monoclinic PdF5 (C2/c), neutral point defect H(i), Pd-rich environment, 36 atoms per supercell
functional: rev-vdW-DF2
remark: doubtful: it includes the strain energy of another functional's geometry
ΔE_f: -3.0 eV

Pt5NiGeSi2 (C2), neutral Pt-on-Ge antisite, 36-atom cell, from the pure elements
functional: PBEsol
remark: doubtful
ΔE_f: 2.0 eV

orthorhombic GaTaO4 (gallium tantalate) (Pnc2), neutral point defect Ta(Ga), vs. pure elements, 24 atoms/cell
functional: PBEsol
ΔE_f: -0.4 eV

PdNi3GeSi3 (Pm), neutral Pd vacancy, 32-atom cell, from the pure elements
functional: PBEsol
ΔE_f: 2.0 eV